DFT results

[DFT-r2SCAN] TiCo₆Si₆ (space group #191), (101̄1)-oriented surface, 10.9 Å film (remark: doubtful): mean distance to the nearest neighbour = 2.312 Å, distance between the film's outermost nuclei = 9.718 Å, shortest distance between two atoms = 2.231 Å
[DFT (LDA)] ruthenium(IV) oxide (space group #136), N substitutional on O, 25% N: density of states within about 0.4 eV of the Fermi level = 0.783 states/eV per atom
[DFT-HSE06] Ca₃Mg₄Y₂ (space group #164), (101̄1)-oriented surface, 12.9 Å film (remark: doubtful: it includes the strain energy of another functional's geometry): surface energy = 0.8 J/m²
[DFT-r2SCAN] PdCo₂Ge₂ (space group #127), (100)-oriented surface, 6.8 Å film: net moment = 0.5 μB per atom
[DFT-r2SCAN] Be₂Si₂AsP₃ (space group #6): bulk modulus = 93 GPa
[DFT-r2SCAN] BaMgPt2Zn (space group I-4m2), Au substituting for Pt, 1 in 10: density of states within about 0.4 eV of the Fermi level = 0.357 states/eV per atom
[DFT-PBEsol] Fe5Al2Si (space group Fmmm): lattice constant a = 5.553 Å, lattice constant b = 5.556 Å, lattice constant c = 11.22 Å
[mBEEF] Ti₆GaN, thin film exposing the (112̄0) face, about 12 Å thick (on the ordered crystal's own axes), with Hf for the outermost Ti: density of states within about 0.2 eV of the Fermi level = 1.057 states/eV per atom
[DFT-PBEsol] YPdBC (space group #129), (100)-oriented surface, 11.1 Å film: work function = 3.7 eV
[DFT-r2SCAN] CaRu₂BGe₂ (space group #123), neutral B vacancy, 24-atom cell: density of states within about 0.4 eV of the Fermi level = 0.306 states/eV per atom
[DFT-r2SCAN] Sc₂CuGa₂ (space group #12), neutral Cu on the Sc site (10-fold site), 30-atom cell: density of states within about 0.4 eV of the Fermi level = 0.535 states/eV per atom
[vdW-DF2] Mg₃Pb₄Se₇ (space group #12), (110)-oriented surface, 8.0 Å film: electron affinity = 3.3 eV